Simulation summary

AuCuRb2Te2 (C2/m); PBEsol; effective mass of electrons: 0.29 m_e
Cd3S2Te3Zn2 (Imm2); r2SCAN; effective mass of electrons: 0.11 m_e
Mg3O8Sn5 (Cmm2); r²SCAN+rVV10; effective mass of electrons: 0.55 m_e
Cl2N2S3 (P2_1), two-dimensional (2D) nanosheet, 1L; r²SCAN+D4; effective mass of electrons: 0.85 m_e
InO3Sb (R-3), two-dimensional (2D) nanosheet, 1L; rev-vdW-DF2; effective mass of electrons: 0.78 m_e
B4F4GeO6Sn (Cm); rev-vdW-DF2 (remark: doubtful); effective mass of electrons: 1.44 m_e
O6SbTeTl (P312); r²SCAN+SOC; effective mass of electrons: 0.39 m_e
N2ScY (C2/m); r2SCAN (remark: doubtful); effective mass of electrons: 0.23 m_e
Ag2AsCs3KSb (Pm); EV93; effective mass of electrons: 0.47 m_e
Al3AsGa2PSb3 (C2); PBEsol (remark: doubtful: it relaxed to a cell whose proportions differ from the given one's by over 8%); effective mass of electrons: 0.08 m_e
ClIO4Pb2Sb2 (Amm2); PBEsol (remark: doubtful: two programs disagree under PBEsol); effective mass of electrons: 0.32 m_e
BaFeNbO6Pb (F-43m); r2SCAN (remark: doubtful); effective mass of electrons: 0.76 m_e
Cs2GeI4 (I4/mmm); PBEsol; effective mass of electrons: 0.14 m_e
CaHgP2Sr (Cmc2_1); PBEsol; effective mass of electrons: 0.14 m_e
At6Cs2Po (Fm-3m); optB88-vdW; effective mass of electrons: 0.22 m_e
In3GaAl6As6Sb4 (C2); PBEsol; effective mass of electrons: 0.06 m_e
Li3PO4 (I-42m); PBEsol+D3(BJ); effective mass of electrons: 0.62 m_e
C3Lu4 (I-43d); r²SCAN+SOC; effective mass of electrons: 0.20 m_e
RbNbCl6 (R-3); sX-LDA (remark: doubtful); effective mass of electrons: 1.82 m_e
Ba5O6Sr (C2/m); r²SCAN+D3(BJ)-ATM (remark: doubtful); effective mass of electrons: 0.51 m_e
HfSe4Te (C2/m), two-dimensional (2D) nanosheet, 3-layer-thick film; HSE06+D3 (remark: doubtful); effective mass of electrons: 0.15 m_e
BiO6Pb2Sc (P2_1/c); r²SCAN+rVV10 (remark: doubtful); effective mass of electrons: 0.55 m_e
Cd2P2Ra (P-3m1); r2SCAN; effective mass of electrons: 0.10 m_e
NiO2 (R-3m), two-dimensional (2D) nanosheet, 4-layer-thick film; HSE12; effective mass of electrons: 0.74 m_e
At3In (C2/m); rVV10 (remark: doubtful); effective mass of electrons: 0.08 m_e
ClSbTe (P3m1); r²SCAN+D3(BJ); effective mass of electrons: 0.18 m_e
BaCsH6Ir (F-43m); PBEsol (remark: doubtful); effective mass of electrons: 1.23 m_e
Pb2SSe2Sn (P-3m1); HSE06 (remark: doubtful); effective mass of electrons: 0.13 m_e
AgGaO8SSe (Cm); MS2; effective mass of electrons: 0.46 m_e
CuI (P-3m1), sheet, 2 layers; HSE06+D3; effective mass of electrons: 0.29 m_e
BiS6Sb3 (P2_1/m); PBEsol; effective mass of electrons: 0.25 m_e
Mg3S2Se (Pm); MS1; effective mass of electrons: 0.27 m_e